In substituting for Ge at the interface between GaAs and the Ge(110) substrate, 1.46 × 10¹⁴ atoms per square centimeter; HSE06; relative energy when substituting for Ge in the bulk-like region of Ge (main interface site = 0) 0.18 eV; energy on the substitutional site in the first atomic layer of Ge relative to the main interface site 0.00 eV